Simulation summary

Task: estimate the ωB97X-D3(BJ) result for the MoBr4···N2H4 precursor complex on the gas-phase protolysis pathway to Mo(NH2NH)Br3 + HBr (S = 1).
Answer: H–Br separation for the bond created by the reaction 2.74 Å and Mayer bond order of the new H–Br bond made by the reaction 0.03

Q: What does ωB97X-D3(BJ) give for the MoO2Br2···CH3SH precursor complex on the gas-phase protolysis pathway to MoO2(CH3S)Br + HBr (total electron spin 0)?
A: The H–Br separation for the bond created by the reaction is 3.12 Å and the Mayer bond order of the new H–Br bond made by the reaction is 0.00.

Task: estimate the ωB97X-D3(BJ) result for the WOCl4 + HBr → W(OH)BrCl4 addition transition state in the gas phase (singlet reaction channel).
Answer: length of the breaking H–Br bond 1.65 Å, Mayer bond order of the scissile hydrogen–bromine bond 0.57, forming W–Br bond length 2.76 Å, Mayer bond order between the bond-forming W and Br atoms 0.55, forming H–O bond length 1.28 Å and Mayer bond order between the bond-forming H and O atoms 0.35